Simulation summary

Compound; Symmetry; Case; Method; Result
trinickel aluminide; #221; L12 structure, in tension along [110], other stresses relaxed; DFT (PBEsol); interatomic distance of the most elongated Ni-Al neighbor pair at 10% strain in tension 2.740 angstrom
Ni2Al3; #164; D513 structure, in tension along [2-1-10], other stresses relaxed; DFT (r2SCAN); "interatomic distance of the most elongated Ni-Al neighbor pair at 0% strain in tension 2.517 angstrom; interatomic distance of the most elongated Ni-Al neighbor pair at 1% strain in tension 2.530 angstrom; interatomic distance of the most elongated Ni-Al neighbor pair at 2.5% strain in tension 2.550 angstrom; interatomic distance of the most elongated Ni-Al neighbor pair at 5% strain in tension 2.586 angstrom; interatomic distance of the most elongated Ni-Al neighbor pair at 7.5% strain in tension 2.624 angstrom; interatomic distance of the most elongated Ni-Al neighbor pair at 10% strain in tension 2.664 angstrom"
nickel monoaluminide; #221; under a constant hydrostatic tension of 2 GPa, in shear on (110) along [001], other stresses relaxed, stress and strain counted from the hydrostatic state; DFT (r2SCAN); "length of the most stretched Ni–Al bond at 0% shear strain 2.487 angstrom; length of the most stretched Ni–Al bond at 1.4% shear strain 2.504 angstrom; length of the most stretched Ni–Al bond at 3.5% shear strain 2.531 angstrom; length of the most stretched Ni–Al bond at 7% shear strain 2.581 angstrom; length of the most stretched Ni–Al bond at 10.5% shear strain 2.635 angstrom; length of the most stretched Ni–Al bond at 14% shear strain 2.693 angstrom"